At the r2SCAN+rVV10 level, Au on Zn's site in MgZnSe2 (P-4m2) (an ordered alloy) shows a gold Bader net charge at a total defect charge of +1 of 0.17 e, a gold Bader net charge at a total defect charge of 0 of 0.11 e and a gold Bader net charge at a total defect charge of -1 of -0.02 e.